DFT results

At the LDA level, CoNi2Ga intermetallic (space group P4/mmm) shows an E_form of -0.24 eV atom⁻¹.
According to HSE, TaWRu6 (space group P4/mmm) has an E_form of -0.15 eV atom⁻¹.
According to RPA@r²SCAN, hafnium(III) nitride (space group P63/mmc) has an E_form of -1.75 eV atom⁻¹. When HfN (B1, Fm-3m) is measured, the formation enthalpy is -88.2 kcal/mol (298 K).
According to MACE-MPA-0 (machine-learned potential), ZnPb3S3Se (space group R3m) has an E_form of -0.48 eV atom⁻¹.
According to rev-vdW-DF2, Pd6In3Tl2Ga intermetallic (space group Cmmm) (remark: doubtful: it includes the strain energy of another functional's geometry) has an E_form of -0.34 eV atom⁻¹.
At the PET-OMAD-S (machine-learned potential) level, Mg2AuAg (space group P4/mmm) shows an E_form of -0.43 eV atom⁻¹.
At the r²SCAN+SOC level, Ag2Au3Sn intermetallic (space group P1) shows an E_form of -0.04 eV atom⁻¹.
According to PET-MAD-S 1.6 (machine-learned potential), lithium hafnium rhodium germanide (LiHfRhGe) (space group F-43m) has an E_form of -0.66 eV atom⁻¹.
According to HSE, Y3Ni2Ag (space group P4/mmm) has an E_form of -0.36 eV atom⁻¹.
According to HSE, In2Ga2PSbAs2 (space group Pm) has an E_form of -0.32 eV atom⁻¹.
According to MACE-MPA-0 (machine-learned potential), strontium lanthanum oxide (SrLaO4) (space group Cm) has an E_form of -2.57 eV atom⁻¹.
According to GGA-PBEsol, Al5As3Sb2 (space group R3m) has an E_form of -0.27 eV atom⁻¹.
According to r²SCAN+D3(BJ), TaS2H (space group R3m) has an E_form of -1.05 eV atom⁻¹.
According to WC, Ag2CdGeS2Se2 (space group Fmm2) has an E_form of -0.27 eV atom⁻¹.
According to GGA-PBEsol, PdAu2AgIn (space group P3m1) has an E_form of -0.11 eV atom⁻¹.
According to BLYP, Ba2SnSbO6 (space group Fm-3m) (remark: doubtful: it includes the strain energy of another functional's geometry) has an E_form of -2.00 eV atom⁻¹.
According to HSE, LuCo4Ga (space group F-43m) has an E_form of -0.30 eV atom⁻¹.
At the HSE06+D3(BJ) level, W4Se5STe2 (space group P1) shows an E_form of -0.53 eV atom⁻¹.
According to LAK, Cu2CaGeSe4 (space group I-42m) (remark: doubtful: it includes the strain energy of another functional's geometry) has an E_form of -0.73 eV atom⁻¹.
According to r²SCAN, tantalum niobium silicide (Ta2NbSi2) (space group P4/mbm) has an E_form of -0.62 eV atom⁻¹.
At the r²SCAN level, magnesium zinc oxide (MgZn3O4) (space group Pm) shows an E_form of -1.94 eV atom⁻¹.
At the vdW-DF-C09 level, GaAl2NP2 (space group P3m1) (remark: doubtful: it includes the strain energy of another functional's geometry) shows an E_form of -0.54 eV atom⁻¹.
At the PET-OMat-S (machine-learned potential) level, Ba4N2Se (space group Cmcm) shows an E_form of -0.84 eV atom⁻¹.
At the LDA level, Sr2Pb4Sb3As (space group Cm) (remark: doubtful: it includes the strain energy of another functional's geometry) shows an E_form of -0.44 eV atom⁻¹.